formula  space group  case  functional  result
YBiO3  Pnma  F on O's site, site 8d at 0.18 0.57 0.66  r²SCAN with HSE06 band edges  emission width at 300 K (hole capture at charge 0) 0.70 eV
novgorodovaite (Ca2(C2O4)Cl2·2H2O)  -  hydrogen vacancy  r²SCAN with HSE06 band edges  emission width at 300 K (electron capture at charge 0) 0.87 eV